First-principles data

[DFT-r2SCAN] tetragonal Ti2Ni2Cu (No. 127): heat of formation = -0.28 eV atom⁻¹